First-principles data

compound & symmetry & theory & elastic constant C46 [GPa] \\
\hline
La4SiAsS2 & P2/m, no. 10 & r2SCAN+rVV10 & 20.1 \\